[HSE] t-hafnia: lattice constant a = 3.556 Å, lattice constant c = 5.152 Å, density = 10.73 g/cm³, mean distance to the nearest neighbour = 2.053 Å, shortest distance from O to its first shell of neighbours = 2.053 Å, longest distance from O to its first shell of neighbours = 2.576 Å [experiment: HfO2 (phase not stated): density = 10.108 g/cm³ (X-ray diffraction)]
[WC] orthorhombic Cu5 Nb1 Ru1 W1 (Pmm2) (remark: doubtful: the average over energy may be far from the value at the Fermi level itself, and can even change the other way): density of states within about 0.2 eV of the Fermi level = 1.044 states/eV per atom
[LAK] tetragonal Bi2 Ga1 In1 (P-4m2): volume = 38.4 Å³ per atom
[MACE-MPA-0 (machine-learned potential)] hexagonal Co3 Pd1 (P-6m2): formation energy = 0.08 eV per atom
[LAK] pyrochlore TlTaO3: volume = 15.6 Å³ per atom
[r²SCAN] tetragonal Mn7 Ni1 (I4/mmm) (remark: not the ground state; doubtful): formation energy = 0.47 eV per atom
[LDA] trigonal Ba2 Sn1 Te3 (P-3m1): shear modulus (Hill average) = 20.78 GPa, Young's modulus (Hill average) = 53.66 GPa, elastic constant C11 = 68.27 GPa, elastic constant C12 = 21.26 GPa, elastic constant C13 = 36.41 GPa
[r2SCAN+rVV10] monoclinic Hf1 Pt2 S8 Sn1 (C2/m): volume = 20.9 Å³ per atom
[HSE] C40 titanium disilicide: density of states within about 0.2 eV of the Fermi level = 0.297 states/eV per atom
[HSE] hexagonal Mo1 Ni2 (P6/mmm) (remark: doubtful: it includes the strain energy of another functional's geometry): formation energy = 0.12 eV per atom
[r²SCAN] monoclinic C2 Ge13 Si1 (Cm), -1% uniaxial deformation along [001]: theoretical band gap = 0.00 eV
[r²SCAN] rhombohedral C4 Si1 (R3m): lattice constant a = 2.769 Å, lattice constant c = 34.24 Å, density = 3.336 g/cm³, mean distance to the nearest neighbour = 1.609 Å, shortest distance from Si to its first shell of neighbours = 1.761 Å, longest distance from Si to its first shell of neighbours = 1.892 Å